{"compound": "TlCaSCl", "space_group": "R3m", "method": "r²SCAN+rVV10", "hole effective mass in the ab plane [m_0]": 1.6, "hole effective mass along the c axis [m_0]": 0.42}
{"compound": "Fe₂BeP", "space_group": "Fm3̄m", "system": "57Fe Mössbauer spectrum", "method": "r²SCAN", "δ_IS (Fe, rel. to α-Fe) [mm/s]": 0.20, "quadrupole splitting ΔE_Q of Fe [mm/s]": 0.00}